Computed values

At the r2SCAN+rVV10 level, the ligand transfer F* + TiCl4 → Cl* + TiFCl3, which hands Cl to a top Ga atom (originally bonded to 3 F and 2 O) on surface-fluorinated β-Ga₂O₃(010), 11.6 F nm⁻² (surface unit cell of 1.37 nm²) (remark: the saddle may be that of another motion; the surface is metastable, as it has a lower form) shows an interatomic Cl-Ga distance in the activated complex (bond made by the reaction) of 2.23 angstrom, an interatomic Ti-F distance in the activated complex (bond made by the reaction) of 1.95 angstrom, a Ti-Cl separation at the saddle point (bond broken in the reaction) of 2.59 angstrom, a r‡(F-Ga), shorter of two cleaved bonds of 1.85 angstrom, a F–Ga distance at the saddle point, longer of two bonds broken by the reaction of 3.55 angstrom and a ν_imag of the transition state (lower bound) of 28 cm^-1. At the rev-vdW-DF2 level, Mo(N(CH3)2)3(NH2) adsorbed on Mo/N-terminated β-Mo2N(001) shows a shortest Mo-Mo bond length at the adsorbate/surface interface of 2.76 angstrom, a d(N_ads–Mo_surf), shortest of 2.13 angstrom, a length of the longest Mo-N bond within the adsorbed species of 2.23 angstrom, a length of the longest C-N bond within the adsorbed species of 1.48 angstrom and a d(Mo–C) in the adsorbate of 2.65 angstrom.